{"formula": "SrMgHfTiO₆", "sg": "#47", "xc": "DFT (PBEsol)", "average distance from Mg to its 12 nearest neighbors [Å]": 2.792}